DFT results

Formula	Case	Method	Remark	log10 of the defect diffusivity along [0-10] in cm²/s at 300 °C	log10 of the surface diffusion coefficient for mass transport times layer thickness, δD_s in cm³/s, at 100 °C along [0-10] for the stoichiometric crystal	log10 of the surface diffusion coefficient for mass transport times layer thickness, δD_s in cm³/s, at 300 °C along [0-10] for the stoichiometric crystal	log10 of the surface diffusion coefficient for mass transport times layer thickness, δD_s in cm³/s, at 400 °C along [0-10] for the stoichiometric crystal
isolated Al adatom on C2/m-phase CuAl(001) with Al/Cu termination	ideal cut, lowest-energy termination, cell with β = 125°	PBEsol + transition-state theory with r2SCAN vibrations	the same calculation in r2SCAN missed its lab check on pure metals' adatoms	-6.6	-21.8	-17.7	-16.6